{"compound": "a shorted capacitor of wurtzite AlN (0001) between Pt(111) electrodes", "system": "12 cation planes thick, fcc Pt strained to fit the film, abrupt single-domain model, planes counted from the interface that the polarization points away from", "method": "r2SCAN+rVV10", "remark": "not checked against measurements; an electrode reconstructed", "out-of-plane polar offset Δz(cation–anion) at cation plane 1 [Å]": 0.51, "out-of-plane polar offset Δz(cation–anion) at cation plane 2 [Å]": 0.59, "out-of-plane polar offset Δz(cation–anion) at cation plane 3 [Å]": 0.59, "out-of-plane polar offset Δz(cation–anion) at cation plane 4 [Å]": 0.59, "out-of-plane polar offset Δz(cation–anion) at cation plane 5 [Å]": 0.59, "out-of-plane polar offset Δz(cation–anion) at cation plane 6 [Å]": 0.59}
{"compound": "a shorted capacitor of tetragonal (P4mm) PbTiO3 (001) between Ru-ended RuAl(001) electrodes", "system": "17 cation planes thick, ending in TiO2, CsCl-type RuAl strained to fit the film, abrupt single-domain model, planes counted from the interface that the polarization points away from", "method": "r2SCAN+rVV10", "remark": "not checked against measurements; the electrode is strained by up to 8.0%", "out-of-plane polar offset Δz(cation–anion) at cation plane 1 [Å]": 0.29, "out-of-plane polar offset Δz(cation–anion) at cation plane 2 [Å]": 0.36, "out-of-plane polar offset Δz(cation–anion) at cation plane 3 [Å]": 0.29, "out-of-plane polar offset Δz(cation–anion) at cation plane 4 [Å]": 0.37, "out-of-plane polar offset Δz(cation–anion) at cation plane 5 [Å]": 0.29, "out-of-plane polar offset Δz(cation–anion) at cation plane 6 [Å]": 0.37}
{"compound": "tetragonal (P4mm) PbTiO₃(001) sandwiched between short-circuited Ir(001) electrodes", "system": "17 cation planes thick, ending in TiO2, fcc Ir strained to fit the film, abrupt single-domain model, planes counted from the interface that the polarization points away from", "method": "r2SCAN+rVV10", "remark": "not checked against measurements", "out-of-plane polar offset Δz(cation–anion) at cation plane 1 [Å]": 0.23, "out-of-plane polar offset Δz(cation–anion) at cation plane 2 [Å]": 0.37, "out-of-plane polar offset Δz(cation–anion) at cation plane 3 [Å]": 0.28, "out-of-plane polar offset Δz(cation–anion) at cation plane 4 [Å]": 0.37, "out-of-plane polar offset Δz(cation–anion) at cation plane 5 [Å]": 0.29, "out-of-plane polar offset Δz(cation–anion) at cation plane 6 [Å]": 0.37}
{"compound": "wurtzite Al₀.₆₇Sc₀.₃₃N(0001) sandwiched between short-circuited Ti-terminated TiB₂(0001) electrodes", "system": "8 cation planes thick, ordered alloy with zigzag chains of the rarer cation, AlB2-type TiB2 strained to fit the film, abrupt single-domain model, planes counted from the interface that the polarization points away from", "method": "r2SCAN+rVV10", "remark": "not checked against measurements; the electrode is strained by up to 6.8%", "out-of-plane polar offset Δz(cation–anion) at cation plane 1 [Å]": 0.65, "out-of-plane polar offset Δz(cation–anion) at cation plane 2 [Å]": 0.53, "out-of-plane polar offset Δz(cation–anion) at cation plane 3 [Å]": 0.54, "out-of-plane polar offset Δz(cation–anion) at cation plane 4 [Å]": 0.54, "out-of-plane polar offset Δz(cation–anion) at cation plane 5 [Å]": 0.55, "out-of-plane polar offset Δz(cation–anion) at cation plane 6 [Å]": 0.54}
{"compound": "a shorted capacitor of wurtzite AlN (0001) between Al(111) electrodes", "system": "8 cation planes thick, fcc Al strained to fit the film, abrupt single-domain model, planes counted from the interface that the polarization points away from", "method": "r2SCAN+rVV10", "remark": "not checked against measurements; an electrode reconstructed", "out-of-plane polar offset Δz(cation–anion) at cation plane 1 [Å]": 0.58, "out-of-plane polar offset Δz(cation–anion) at cation plane 2 [Å]": 0.59, "out-of-plane polar offset Δz(cation–anion) at cation plane 3 [Å]": 0.59, "out-of-plane polar offset Δz(cation–anion) at cation plane 4 [Å]": 0.59, "out-of-plane polar offset Δz(cation–anion) at cation plane 5 [Å]": 0.59, "out-of-plane polar offset Δz(cation–anion) at cation plane 6 [Å]": 0.59}
{"compound": "ferroelectric Pca2_1 Hf₀.₅Zr₀.₅O₂(111) film sandwiched between Ru(0001) electrodes under short-circuit conditions", "system": "6 cation planes thick, ordered alloy, hcp Ru strained to fit the film, abrupt single-domain model, polarization counted from cubic fluorite, with 1 O added for each outermost cation at its top interface, polarized toward the top interface, planes counted from the interface that the polarization points away from", "method": "r2SCAN+rVV10", "remark": "not checked against measurements", "out-of-plane polar offset Δz(cation–anion) at cation plane 1 [Å]": 0.18, "out-of-plane polar offset Δz(cation–anion) at cation plane 2 [Å]": 0.21, "out-of-plane polar offset Δz(cation–anion) at cation plane 3 [Å]": 0.20, "out-of-plane polar offset Δz(cation–anion) at cation plane 4 [Å]": 0.20, "out-of-plane polar offset Δz(cation–anion) at cation plane 5 [Å]": 0.19, "out-of-plane polar offset Δz(cation–anion) at cation plane 6 [Å]": 0.20}
{"compound": "a shorted capacitor of tetragonal (P4mm) BaTiO3 (001) between RuO2-ended SrRuO3(001) electrodes", "system": "17 cation planes thick, ending in BaO, at -1% biaxial strain, cubic perovskite SrRuO3 strained to fit the film, abrupt single-domain model, planes counted from the interface that the polarization points away from", "method": "r2SCAN+rVV10", "remark": "not checked against measurements", "out-of-plane polar offset Δz(cation–anion) at cation plane 1 [Å]": 0.06, "out-of-plane polar offset Δz(cation–anion) at cation plane 2 [Å]": 0.11, "out-of-plane polar offset Δz(cation–anion) at cation plane 3 [Å]": 0.10, "out-of-plane polar offset Δz(cation–anion) at cation plane 4 [Å]": 0.11, "out-of-plane polar offset Δz(cation–anion) at cation plane 5 [Å]": 0.09, "out-of-plane polar offset Δz(cation–anion) at cation plane 6 [Å]": 0.12}
{"compound": "tetragonal (P4mm) KNbO₃(001) sandwiched between short-circuited Al(001) electrodes", "system": "16 cation planes thick, ending in NbO2 below and KO above, fcc Al strained to fit the film, abrupt single-domain model, polarized away from the top interface, planes counted from the interface that the polarization points away from", "method": "r2SCAN+rVV10", "remark": "not checked against measurements; an electrode reconstructed", "out-of-plane polar offset Δz(cation–anion) at cation plane 1 [Å]": 0.32, "out-of-plane polar offset Δz(cation–anion) at cation plane 2 [Å]": 0.09, "out-of-plane polar offset Δz(cation–anion) at cation plane 3 [Å]": 0.09, "out-of-plane polar offset Δz(cation–anion) at cation plane 4 [Å]": 0.12, "out-of-plane polar offset Δz(cation–anion) at cation plane 5 [Å]": 0.07, "out-of-plane polar offset Δz(cation–anion) at cation plane 6 [Å]": 0.12}
{"compound": "wurtzite AlN(0001) capacitor with shorted RhAl(110) electrodes", "system": "8 cation planes thick, CsCl-type RhAl strained to fit the film, abrupt single-domain model, planes counted from the interface that the polarization points away from", "method": "r2SCAN+rVV10", "remark": "not checked against measurements; the electrode is strained by up to 6.4%", "out-of-plane polar offset Δz(cation–anion) at cation plane 1 [Å]": 0.57, "out-of-plane polar offset Δz(cation–anion) at cation plane 2 [Å]": 0.58, "out-of-plane polar offset Δz(cation–anion) at cation plane 3 [Å]": 0.59, "out-of-plane polar offset Δz(cation–anion) at cation plane 4 [Å]": 0.59, "out-of-plane polar offset Δz(cation–anion) at cation plane 5 [Å]": 0.59, "out-of-plane polar offset Δz(cation–anion) at cation plane 6 [Å]": 0.59}
{"compound": "wurtzite-phase Ga₀.₆₇Sc₀.₃₃N (0001) layer between two grounded N-terminated TiN (111) contacts", "system": "8 cation planes thick, ordered alloy with zigzag chains of the rarer cation, rock-salt TiN strained to fit the film, abrupt single-domain model, planes counted from the interface that the polarization points away from", "method": "r2SCAN+rVV10", "remark": "not checked against measurements", "out-of-plane polar offset Δz(cation–anion) at cation plane 1 [Å]": 0.49, "out-of-plane polar offset Δz(cation–anion) at cation plane 2 [Å]": 0.55, "out-of-plane polar offset Δz(cation–anion) at cation plane 3 [Å]": 0.57, "out-of-plane polar offset Δz(cation–anion) at cation plane 4 [Å]": 0.57, "out-of-plane polar offset Δz(cation–anion) at cation plane 5 [Å]": 0.56, "out-of-plane polar offset Δz(cation–anion) at cation plane 6 [Å]": 0.55}
{"compound": "wurtzite-phase Al₀.₆₇Sc₀.₃₃N (0001) layer between two grounded Si-terminated NiSi₂ (111) contacts", "system": "8 cation planes thick, ordered alloy with zigzag chains of the rarer cation, fluorite-type NiSi2 strained to fit the film, abrupt single-domain model, polarized from bottom to top, with one N moved from the film's outermost layer into the electrode at the top interface, one per 83 Å², neutral cell, planes counted from the interface that the polarization points away from", "method": "r2SCAN+rVV10", "remark": "not checked against measurements", "out-of-plane polar offset Δz(cation–anion) at cation plane 1 [Å]": 0.46, "out-of-plane polar offset Δz(cation–anion) at cation plane 2 [Å]": 0.51, "out-of-plane polar offset Δz(cation–anion) at cation plane 3 [Å]": 0.49, "out-of-plane polar offset Δz(cation–anion) at cation plane 4 [Å]": 0.49, "out-of-plane polar offset Δz(cation–anion) at cation plane 5 [Å]": 0.50, "out-of-plane polar offset Δz(cation–anion) at cation plane 6 [Å]": 0.49}
{"compound": "a shorted capacitor of wurtzite GaN (0001) between Nb-ended NbN(111) electrodes", "system": "8 cation planes thick, rock-salt NbN strained to fit the film, single domain, planes counted from the interface that the polarization points away from", "method": "r2SCAN+rVV10", "remark": "not checked against measurements; an interface reacted", "out-of-plane polar offset Δz(cation–anion) at cation plane 1 [Å]": 0.62, "out-of-plane polar offset Δz(cation–anion) at cation plane 2 [Å]": 0.63, "out-of-plane polar offset Δz(cation–anion) at cation plane 3 [Å]": 0.63, "out-of-plane polar offset Δz(cation–anion) at cation plane 4 [Å]": 0.63, "out-of-plane polar offset Δz(cation–anion) at cation plane 5 [Å]": 0.63, "out-of-plane polar offset Δz(cation–anion) at cation plane 6 [Å]": 0.63}
{"compound": "shorted FeCAP made of (111)-oriented Pca21 HfO₂ and (0001)-oriented, molybdenum-terminated MoN electrodes", "system": "6 cation planes thick, NiAs-type MoN strained to fit the film, abrupt single-domain model, polarization counted from cubic fluorite, planes counted from the interface that the polarization points away from", "method": "r2SCAN+rVV10", "remark": "not checked against measurements; the electrode is strained by up to 5.9%", "out-of-plane polar offset Δz(cation–anion) at cation plane 1 [Å]": 0.16, "out-of-plane polar offset Δz(cation–anion) at cation plane 2 [Å]": 0.17, "out-of-plane polar offset Δz(cation–anion) at cation plane 3 [Å]": 0.16, "out-of-plane polar offset Δz(cation–anion) at cation plane 4 [Å]": 0.16, "out-of-plane polar offset Δz(cation–anion) at cation plane 5 [Å]": 0.17, "out-of-plane polar offset Δz(cation–anion) at cation plane 6 [Å]": 0.15}
{"compound": "shorted MIM structure with TiN(001) plates and a (001)-oriented P4mm BaTiO₃ insulator", "system": "17 cation planes thick, ending in TiO2, rock-salt TiN strained to fit the film, abrupt single-domain model, planes counted from the interface that the polarization points away from", "method": "r2SCAN+rVV10", "remark": "not checked against measurements; the electrode is strained by up to 6.1%", "out-of-plane polar offset Δz(cation–anion) at cation plane 1 [Å]": 0.13, "out-of-plane polar offset Δz(cation–anion) at cation plane 2 [Å]": 0.11, "out-of-plane polar offset Δz(cation–anion) at cation plane 3 [Å]": 0.13, "out-of-plane polar offset Δz(cation–anion) at cation plane 4 [Å]": 0.11, "out-of-plane polar offset Δz(cation–anion) at cation plane 5 [Å]": 0.13, "out-of-plane polar offset Δz(cation–anion) at cation plane 6 [Å]": 0.10}
{"compound": "tetragonal (P4mm) KNbO₃(001) sandwiched between short-circuited Ag(001) electrodes", "system": "16 cation planes thick, ending in NbO2 below and KO above, fcc Ag strained to fit the film, abrupt single-domain model, polarized toward the top interface, planes counted from the interface that the polarization points away from", "method": "r2SCAN+rVV10", "remark": "not checked against measurements", "out-of-plane polar offset Δz(cation–anion) at cation plane 1 [Å]": 0.25, "out-of-plane polar offset Δz(cation–anion) at cation plane 2 [Å]": 0.17, "out-of-plane polar offset Δz(cation–anion) at cation plane 3 [Å]": 0.22, "out-of-plane polar offset Δz(cation–anion) at cation plane 4 [Å]": 0.16, "out-of-plane polar offset Δz(cation–anion) at cation plane 5 [Å]": 0.20, "out-of-plane polar offset Δz(cation–anion) at cation plane 6 [Å]": 0.15}
{"compound": "short-circuited metal-insulator-metal stack of hexagonal wurtzite AlN(0001) with NiO₂-terminated LaNiO₃(001) on both sides", "system": "8 cation planes thick, cubic perovskite LaNiO3 strained to fit the film, single domain, planes counted from the interface that the polarization points away from", "method": "r2SCAN+rVV10", "remark": "not checked against measurements; an electrode reconstructed; an interface reacted", "out-of-plane polar offset Δz(cation–anion) at cation plane 1 [Å]": 1.99, "out-of-plane polar offset Δz(cation–anion) at cation plane 2 [Å]": 0.59, "out-of-plane polar offset Δz(cation–anion) at cation plane 3 [Å]": 0.59, "out-of-plane polar offset Δz(cation–anion) at cation plane 4 [Å]": 0.59, "out-of-plane polar offset Δz(cation–anion) at cation plane 5 [Å]": 0.59, "out-of-plane polar offset Δz(cation–anion) at cation plane 6 [Å]": 0.59}
{"compound": "a shorted capacitor of polar (Pca21) HfO2 (111) between N-ended VN(111) electrodes", "system": "6 cation planes thick, rock-salt VN strained to fit the film, abrupt single-domain model, polarization counted from cubic fluorite, planes counted from the interface that the polarization points away from", "method": "r2SCAN+rVV10", "remark": "not checked against measurements; the electrode is strained by up to 7.3%; an electrode reconstructed", "out-of-plane polar offset Δz(cation–anion) at cation plane 1 [Å]": 0.18, "out-of-plane polar offset Δz(cation–anion) at cation plane 2 [Å]": 0.18, "out-of-plane polar offset Δz(cation–anion) at cation plane 3 [Å]": 0.18, "out-of-plane polar offset Δz(cation–anion) at cation plane 4 [Å]": 0.18, "out-of-plane polar offset Δz(cation–anion) at cation plane 5 [Å]": 0.18, "out-of-plane polar offset Δz(cation–anion) at cation plane 6 [Å]": 0.10}
{"compound": "a shorted capacitor of polar (Pca21) Hf0.5Zr0.5O2 (001) between Mo(110) electrodes", "system": "8 cation planes thick, ordered alloy, bcc Mo strained to fit the film, abrupt single-domain model, polarization counted from cubic fluorite, with 1/2 O added and 1/2 H added for each outermost cation at its top interface, polarized away from the top interface, planes counted from the interface that the polarization points away from", "method": "r2SCAN+rVV10", "remark": "not checked against measurements", "out-of-plane polar offset Δz(cation–anion) at cation plane 1 [Å]": 0.25, "out-of-plane polar offset Δz(cation–anion) at cation plane 2 [Å]": 0.26, "out-of-plane polar offset Δz(cation–anion) at cation plane 3 [Å]": 0.28, "out-of-plane polar offset Δz(cation–anion) at cation plane 4 [Å]": 0.28, "out-of-plane polar offset Δz(cation–anion) at cation plane 5 [Å]": 0.28, "out-of-plane polar offset Δz(cation–anion) at cation plane 6 [Å]": 0.28}
{"compound": "tetragonal (P4mm) BaTiO₃(001) sandwiched between short-circuited V(001) electrodes", "system": "17 cation planes thick, ending in TiO2, bcc V strained to fit the film, abrupt single-domain model, planes counted from the interface that the polarization points away from", "method": "r2SCAN+rVV10", "remark": "not checked against measurements; the electrode is strained by up to 5.9%", "out-of-plane polar offset Δz(cation–anion) at cation plane 1 [Å]": 0.18, "out-of-plane polar offset Δz(cation–anion) at cation plane 2 [Å]": 0.12, "out-of-plane polar offset Δz(cation–anion) at cation plane 3 [Å]": 0.14, "out-of-plane polar offset Δz(cation–anion) at cation plane 4 [Å]": 0.12, "out-of-plane polar offset Δz(cation–anion) at cation plane 5 [Å]": 0.13, "out-of-plane polar offset Δz(cation–anion) at cation plane 6 [Å]": 0.12}
{"compound": "tetragonal (P4mm) PbTiO₃(001) sandwiched between short-circuited Pt(001) electrodes", "system": "17 cation planes thick, ending in TiO2, at -1% biaxial strain, fcc Pt strained to fit the film, abrupt single-domain model, planes counted from the interface that the polarization points away from", "method": "r2SCAN+rVV10", "remark": "not checked against measurements", "out-of-plane polar offset Δz(cation–anion) at cation plane 1 [Å]": 0.35, "out-of-plane polar offset Δz(cation–anion) at cation plane 2 [Å]": 0.54, "out-of-plane polar offset Δz(cation–anion) at cation plane 3 [Å]": 0.40, "out-of-plane polar offset Δz(cation–anion) at cation plane 4 [Å]": 0.55, "out-of-plane polar offset Δz(cation–anion) at cation plane 5 [Å]": 0.40, "out-of-plane polar offset Δz(cation–anion) at cation plane 6 [Å]": 0.55}
{"compound": "wurtzite-phase Al₀.₆₇Sc₀.₃₃N (0001) layer between two grounded Ti-terminated TiN (111) contacts", "system": "8 cation planes thick, ordered alloy with zigzag chains of the rarer cation, rock-salt TiN strained to fit the film, abrupt single-domain model, planes counted from the interface that the polarization points away from", "method": "r2SCAN+rVV10", "remark": "not checked against measurements; the electrode is strained by up to 5.6%", "out-of-plane polar offset Δz(cation–anion) at cation plane 1 [Å]": 0.63, "out-of-plane polar offset Δz(cation–anion) at cation plane 2 [Å]": 0.53, "out-of-plane polar offset Δz(cation–anion) at cation plane 3 [Å]": 0.53, "out-of-plane polar offset Δz(cation–anion) at cation plane 4 [Å]": 0.54, "out-of-plane polar offset Δz(cation–anion) at cation plane 5 [Å]": 0.54, "out-of-plane polar offset Δz(cation–anion) at cation plane 6 [Å]": 0.54}
{"compound": "wurtzite-phase GaN (0001) layer between two grounded Zr-terminated ZrN (111) contacts", "system": "8 cation planes thick, rock-salt ZrN strained to fit the film, abrupt single-domain model, planes counted from the interface that the polarization points away from", "method": "r2SCAN+rVV10", "remark": "not checked against measurements", "out-of-plane polar offset Δz(cation–anion) at cation plane 1 [Å]": 0.75, "out-of-plane polar offset Δz(cation–anion) at cation plane 2 [Å]": 0.66, "out-of-plane polar offset Δz(cation–anion) at cation plane 3 [Å]": 0.66, "out-of-plane polar offset Δz(cation–anion) at cation plane 4 [Å]": 0.66, "out-of-plane polar offset Δz(cation–anion) at cation plane 5 [Å]": 0.66, "out-of-plane polar offset Δz(cation–anion) at cation plane 6 [Å]": 0.66}
{"compound": "wurtzite AlN(0001) sandwiched between short-circuited Ti-terminated TiB₂(0001) electrodes", "system": "8 cation planes thick, AlB2-type TiB2 strained to fit the film, abrupt single-domain model, planes counted from the interface that the polarization points away from", "method": "r2SCAN+rVV10", "remark": "not checked against measurements", "out-of-plane polar offset Δz(cation–anion) at cation plane 1 [Å]": 0.64, "out-of-plane polar offset Δz(cation–anion) at cation plane 2 [Å]": 0.61, "out-of-plane polar offset Δz(cation–anion) at cation plane 3 [Å]": 0.62, "out-of-plane polar offset Δz(cation–anion) at cation plane 4 [Å]": 0.61, "out-of-plane polar offset Δz(cation–anion) at cation plane 5 [Å]": 0.61, "out-of-plane polar offset Δz(cation–anion) at cation plane 6 [Å]": 0.61}
{"compound": "short-circuited SrRuO₃/PbTiO₃/SrRuO₃ (001) capacitor with a tetragonal P4mm film and SrO-terminated electrodes", "system": "17 cation planes thick, ending in TiO2, cubic perovskite SrRuO3 strained to fit the film, abrupt single-domain model, with Sn in place of all the outermost cations at its top interface, polarized toward the top interface, planes counted from the interface that the polarization points away from", "method": "r2SCAN+rVV10", "remark": "not checked against measurements", "out-of-plane polar offset Δz(cation–anion) at cation plane 1 [Å]": 0.15, "out-of-plane polar offset Δz(cation–anion) at cation plane 2 [Å]": 0.15, "out-of-plane polar offset Δz(cation–anion) at cation plane 3 [Å]": 0.13, "out-of-plane polar offset Δz(cation–anion) at cation plane 4 [Å]": 0.15, "out-of-plane polar offset Δz(cation–anion) at cation plane 5 [Å]": 0.13, "out-of-plane polar offset Δz(cation–anion) at cation plane 6 [Å]": 0.15}
{"compound": "wurtzite-phase GaN(0001) layer between two copper (111) contacts held at the same potential", "system": "8 cation planes thick, fcc Cu strained to fit the film, abrupt single-domain model, planes counted from the interface that the polarization points away from", "method": "r2SCAN+rVV10", "remark": "not checked against measurements", "out-of-plane polar offset Δz(cation–anion) at cation plane 1 [Å]": 0.65, "out-of-plane polar offset Δz(cation–anion) at cation plane 2 [Å]": 0.64, "out-of-plane polar offset Δz(cation–anion) at cation plane 3 [Å]": 0.64, "out-of-plane polar offset Δz(cation–anion) at cation plane 4 [Å]": 0.64, "out-of-plane polar offset Δz(cation–anion) at cation plane 5 [Å]": 0.64, "out-of-plane polar offset Δz(cation–anion) at cation plane 6 [Å]": 0.64}
{"compound": "FE ZrO₂(111) (Pca2_1) between V-terminated VN(111) plates with no voltage across them", "system": "6 cation planes thick, rock-salt VN strained to fit the film, abrupt single-domain model, polarization counted from cubic fluorite, planes counted from the interface that the polarization points away from", "method": "r2SCAN+rVV10", "remark": "not checked against measurements; the electrode is strained by up to 6.5%; an electrode reconstructed; the film became distorted at an interface", "out-of-plane polar offset Δz(cation–anion) at cation plane 1 [Å]": 0.26, "out-of-plane polar offset Δz(cation–anion) at cation plane 2 [Å]": 0.19, "out-of-plane polar offset Δz(cation–anion) at cation plane 3 [Å]": 0.19, "out-of-plane polar offset Δz(cation–anion) at cation plane 4 [Å]": 0.19, "out-of-plane polar offset Δz(cation–anion) at cation plane 5 [Å]": 0.18, "out-of-plane polar offset Δz(cation–anion) at cation plane 6 [Å]": 0.11}
{"compound": "wurtzite-phase GaN (0001) layer between two grounded N-terminated TaN (111) contacts", "system": "8 cation planes thick, rock-salt TaN strained to fit the film, abrupt single-domain model, planes counted from the interface that the polarization points away from", "method": "r2SCAN+rVV10", "remark": "not checked against measurements; an electrode reconstructed", "out-of-plane polar offset Δz(cation–anion) at cation plane 1 [Å]": 0.66, "out-of-plane polar offset Δz(cation–anion) at cation plane 2 [Å]": 0.63, "out-of-plane polar offset Δz(cation–anion) at cation plane 3 [Å]": 0.63, "out-of-plane polar offset Δz(cation–anion) at cation plane 4 [Å]": 0.63, "out-of-plane polar offset Δz(cation–anion) at cation plane 5 [Å]": 0.63, "out-of-plane polar offset Δz(cation–anion) at cation plane 6 [Å]": 0.63}
{"compound": "shorted MIM structure with VN(001) plates and a (001)-oriented P4mm PbTiO₃ insulator", "system": "17 cation planes thick, ending in TiO2, rock-salt VN strained to fit the film, abrupt single-domain model, planes counted from the interface that the polarization points away from", "method": "r2SCAN+rVV10", "remark": "not checked against measurements; the electrode is strained by up to 5.3%", "out-of-plane polar offset Δz(cation–anion) at cation plane 1 [Å]": 0.34, "out-of-plane polar offset Δz(cation–anion) at cation plane 2 [Å]": 0.35, "out-of-plane polar offset Δz(cation–anion) at cation plane 3 [Å]": 0.30, "out-of-plane polar offset Δz(cation–anion) at cation plane 4 [Å]": 0.39, "out-of-plane polar offset Δz(cation–anion) at cation plane 5 [Å]": 0.30, "out-of-plane polar offset Δz(cation–anion) at cation plane 6 [Å]": 0.39}
{"compound": "BaTiO₃(001) thin-film capacitor (polar tetragonal P4mm phase) with Ni-terminated NiAl(001) electrodes at zero bias (short circuit)", "system": "17 cation planes thick, ending in BaO, CsCl-type NiAl strained to fit the film, abrupt single-domain model, planes counted from the interface that the polarization points away from", "method": "r2SCAN+rVV10", "remark": "not checked against measurements", "out-of-plane polar offset Δz(cation–anion) at cation plane 1 [Å]": 0.28, "out-of-plane polar offset Δz(cation–anion) at cation plane 2 [Å]": 0.09, "out-of-plane polar offset Δz(cation–anion) at cation plane 3 [Å]": 0.14, "out-of-plane polar offset Δz(cation–anion) at cation plane 4 [Å]": 0.13, "out-of-plane polar offset Δz(cation–anion) at cation plane 5 [Å]": 0.12, "out-of-plane polar offset Δz(cation–anion) at cation plane 6 [Å]": 0.13}
{"compound": "wurtzite AlN(0001) capacitor with shorted IrAl(110) electrodes", "system": "8 cation planes thick, CsCl-type IrAl strained to fit the film, abrupt single-domain model, polarized from bottom to top, with one N moved from the film's outermost layer into the electrode at the bottom interface, one per 83 Å², neutral cell, planes counted from the interface that the polarization points away from", "method": "r2SCAN+rVV10", "remark": "not checked against measurements; the electrode is strained by up to 5.8%; an electrode reconstructed", "out-of-plane polar offset Δz(cation–anion) at cation plane 1 [Å]": 0.54, "out-of-plane polar offset Δz(cation–anion) at cation plane 2 [Å]": 0.59, "out-of-plane polar offset Δz(cation–anion) at cation plane 3 [Å]": 0.59, "out-of-plane polar offset Δz(cation–anion) at cation plane 4 [Å]": 0.59, "out-of-plane polar offset Δz(cation–anion) at cation plane 5 [Å]": 0.59, "out-of-plane polar offset Δz(cation–anion) at cation plane 6 [Å]": 0.59}
{"compound": "tetragonal (P4mm) BaTiO₃(001) sandwiched between short-circuited Rh(001) electrodes", "system": "17 cation planes thick, ending in TiO2, fcc Rh strained to fit the film, abrupt single-domain model, planes counted from the interface that the polarization points away from", "method": "r2SCAN+rVV10", "remark": "not checked against measurements", "out-of-plane polar offset Δz(cation–anion) at cation plane 1 [Å]": 0.05, "out-of-plane polar offset Δz(cation–anion) at cation plane 2 [Å]": 0.09, "out-of-plane polar offset Δz(cation–anion) at cation plane 3 [Å]": 0.10, "out-of-plane polar offset Δz(cation–anion) at cation plane 4 [Å]": 0.09, "out-of-plane polar offset Δz(cation–anion) at cation plane 5 [Å]": 0.11, "out-of-plane polar offset Δz(cation–anion) at cation plane 6 [Å]": 0.09}
{"compound": "WZ Al₀.₆₇Sc₀.₃₃N(0001) between (0001)-oriented zirconium plates with no voltage across them", "system": "8 cation planes thick, ordered alloy with zigzag chains of the rarer cation, hcp Zr strained to fit the film, single domain, planes counted from the interface that the polarization points away from", "method": "r2SCAN+rVV10", "remark": "not checked against measurements; an interface reacted", "out-of-plane polar offset Δz(cation–anion) at cation plane 1 [Å]": 1.73, "out-of-plane polar offset Δz(cation–anion) at cation plane 2 [Å]": 0.52, "out-of-plane polar offset Δz(cation–anion) at cation plane 3 [Å]": 0.50, "out-of-plane polar offset Δz(cation–anion) at cation plane 4 [Å]": 0.50, "out-of-plane polar offset Δz(cation–anion) at cation plane 5 [Å]": 0.51, "out-of-plane polar offset Δz(cation–anion) at cation plane 6 [Å]": 0.51}